Calculated properties

r²SCAN predicts that In substituting for Cd in Cd2AsP3 (space group C2) (1 in 8) has a computed maximum gap around the Fermi energy of 0.620 eV and a computed HOMO-LUMO energy gap ΔE_HL of 0.000 eV.